First-principles data

According to r²SCAN+rVV10, MnLiTl2H6 in P-3m1, #164 has a largest spin moment on one atom of 1.706 μB and an orbital moment of the most magnetic element of -0.020 μB.
In the lab, unstrained WNiO4 (wolframite, P2/c) shows a band gap of 2.97 eV. At the HSE06 level, WNiO4 in P2/c, #13 (-1% (010) biaxial strain) shows a calculated band gap of 3.34 eV.
According to PBEsol, IrCu3 in C2/m (+1% biaxial strain in the (001) plane) has a density of states within about 0.2 eV of the Fermi level of 0.676 states/eV per atom, a mean Fermi velocity of 3.755 10⁵ m/s, an energy relative to the unstrained cell of 1.483 meV/atom and a mean in-plane stress, positive in tension of 1.992 GPa.
At the r2SCAN level, Ni7Fe in P-6m2, #187 shows a formation energy of -0.02 eV per atom.